First-principles data

H-terminated Si(100)-(2×1) (one H per dimer atom), band of the C-C stretch of CH bonded to two C and Hf (mixed with the bend of CH bonded to two C and Hf; C-C stretch of CH3 bonded to C; the 3rd highest in wavenumber of 3 such; one mode per cell) at the reacting site after the step Si-H* + Hf(MeCp)2Me(OMe) → Si-Hf(MeCp)2(OMe)* + CH4, 1.2 nm² supercell by r²SCAN+rVV10 (remark: the product may have lower forms) => average bond length for the stretching mode 1.417 angstrom, interatomic force constant along the bond axis, from the Cartesian Hessian 28.8 eV/Å², contribution of the assigned motion to the band 43 %